crystal; symmetry; theory; result
K3Ge3N5; P-1; DFT-r2SCAN; "D_calc 3.90 g/cm3; E_hull (compound itself excluded from the hull) 70 meV atom⁻¹; cohesion energy 3.64 eV atom⁻¹"
Mn3CeBa4O12; R-3m; r²SCAN+U; "D_calc 6.19 g/cm3; E_hull (compound itself excluded from the hull) -9 meV atom⁻¹"